formula & system & method & remark & quadrupole coupling C_Q of ¹⁷O [MHz] & field-gradient asymmetry η \\
\hline
amorphous ternary oxide containing gallium and zinc in a mole ratio of 5 to 1 & O atom (neighbours Ga at 1.92 Å (which has 5 O), Ga at 1.96 Å (5 O), Zn at 1.96 Å (4 O), Zn at 2.18 Å (4 O); 2.53 Å from the defect) at interstitial H (charge -1; as H on metal; nearest metals Zn at 1.7 Å, Ga at 1.7 Å, Zn at 2.8 Å, Ga at 3.1 Å and Ga at 3.1 Å) & HSE06 on r2SCAN geometries & such values missed their lab check; a learned potential made the glass; usually not the lowest form at this charge & 2.73 & 0.32 \\